Calculated properties

| Compound | Space group | Case | Functional | Result |
|---|---|---|---|---|
| Sr4CaTe5(1 1 0) slab | I4/mmm | Sr4CaTe5-terminated, with Sr4CaTe5 beneath, from the bulk band edges | r2SCAN+rVV10 | electron affinity χ 2.64 eV |
| (Ba0.1Ca0.9)2CuO3 | Immm | chemically disordered alloy | r2SCAN meta-GGA | E_f -2.37 eV/atom |
| Sr2BN2F(1 0 0) slab | Pnma | Sr-terminated, with F beneath, from the bulk band edges | r2SCAN meta-GGA | E_vac − E_VBM 3.00 eV |
| Y5Sn3(0001) slab | P6_3/mcm | terminated by 2 Y, with Y3Sn3 beneath | r2SCAN meta-GGA | work function φ 2.48 eV |
| HgCdTe2 | R3m | (01-18) surface, ending in CdTe (out of HgCdTe2) over HgCdTe2, from the bulk band edges | HSE06 hybrid DFT | E_vac − E_VBM 5.66 eV |
| SrLaCu2Si2(01-12) slab | P-3m1 | Cu-terminated, with Si beneath | r2SCAN meta-GGA | surface energy σ 0.96 J/m² |
| In0.733Y0.267Te | Fm-3m | chemically disordered alloy | r2SCAN+rVV10 | mean In–Te NN distance 3.18 Å; mean Y–Te NN distance 3.09 Å |
| In2V0.75Ti0.25O5 | Pna2_1 | chemically disordered alloy | HSE06 hybrid DFT | calculated band gap 2.15 eV |